{"formula": "interfacial diffusion of Mg at the Cu(111)/TaN(0001) coincidence interface with Ta-terminated WC-type TaN", "case": "domain-matched at 4:3 surface unit cells, 30° twist, TaN carrying strains of -0.6% and -0.6%", "xc": "RPBE", "remark": "the same calculation in r2SCAN missed its lab check; an idealized interface", "relative energy of substitutional Mg, referenced to the most stable Mg state there [eV]": 0.00, "relative energy of the substitutional Mg–vacancy pair on Cu sites, referenced to the most stable Mg state there [eV]": 0.23}